RbClO4 (rubidium perchlorate) in Pnna was studied in DD-r2SCANH with spin-orbit coupling, where its excess of the smallest direct bandgap over the fundamental bandgap at the DD-r2SCANH level equals 0.00 eV. Sr2SnS4 in Ama2 was studied in DD-r2SCANH with spin-orbit coupling, where its excess of the smallest direct bandgap over the fundamental bandgap at the DD-r2SCANH level equals 0.00 eV.